Simulation summary

Formula	Symmetry	Case	Theory	Calculated band gap [eV]
ScAg2Al	Fm-3m	-	r2SCAN+rVV10	0.00
ordered Hf1.5Zr1.5O	P312	2/2 SL	PBE	0.00